First-principles data

orthorhombic PbHgTe$_2$ in Pmn2$_1$, at 1 gigapascals by r2SCAN (remark: without LO-TO splitting) -> top optical phonon 141 cm-1
cubic BaTiF$_6$ (barium fluorotitanate) in Fm$\bar{3}$m by LDA (remark: without LO-TO splitting) -> top optical phonon 648 cm-1
tetragonal SrPb$_2$Bi in P4/mmm, -1.6% (110) biaxial strain by HSE06 (remark: without LO-TO splitting) -> top optical phonon 134 cm-1
rhombohedral SnGe$_3$S$_2$Se$_2$ in R3m by PBEsol (remark: without LO-TO splitting) -> top optical phonon 249 cm-1
trigonal CaMg$_5$P$_4$ in P$\bar{3}$m1 by r2SCAN (remark: without LO-TO splitting) -> top optical phonon 359 cm-1
rhombohedral Gd$_2$Ru$_3$Pt in R$\bar{3}$m by r2SCAN (remark: doubtful; without LO-TO splitting) -> top optical phonon 243 cm-1
rhombohedral Ta$_4$W in R$\bar{3}$m, -4.5% axial strain along [11$\bar{2}$0] at fixed cross-section by HSE06 (remark: without LO-TO splitting) -> top optical phonon 193 cm-1
orthorhombic Ti$_3$RuCN$_3$ in Pmm2 by PBEsol (remark: without LO-TO splitting) -> top optical phonon 751 cm-1
orthorhombic W$_2$CuNi in Pmm2 by r2SCAN (remark: doubtful: differences from other cells or methods may come from unequal k-meshes, smearings or other settings; without LO-TO splitting) -> top optical phonon 246 cm-1
CaSb2S3O in Cm, on the lattice of CaIn2S3O by PBEsol (remark: without LO-TO splitting) -> top optical phonon 419 cm-1
rhombohedral Ga$_4$AlP$_3$As$_2$ in R3m, -1.5% (10$\bar{1}$0) biaxial strain by r2SCAN (remark: without LO-TO splitting) -> top optical phonon 439 cm-1
tetragonal Rb$_2$HgGeSe$_4$ in I$\bar{4}$2m, ε$_{biax}$ = -1.5% in the (100) plane, all other strains zero by r2SCAN (remark: without LO-TO splitting) -> top optical phonon 270 cm-1
NiSnF6 in R-3, -3% uniaxial strain along [0001] by vdW-DF-C09 (remark: doubtful: it relaxed to a cell whose proportions differ from the given one's by over 8%; without LO-TO splitting) -> top optical phonon 541 cm-1
HfZrTiSe6 in P312 by HSE06+D3(BJ) (remark: without LO-TO splitting) -> top optical phonon 284 cm-1
La3YO6 in P3m1 by MACE-MPA-0 (machine-learned potential) (remark: without LO-TO splitting) -> top optical phonon 533 cm-1
orthorhombic LiRhF$_4$ in Cmmm, ε_[010] = -1.2%, uniaxial by PET-MAD-S 1.6 (machine-learned potential) (remark: without LO-TO splitting) -> top optical phonon 560 cm-1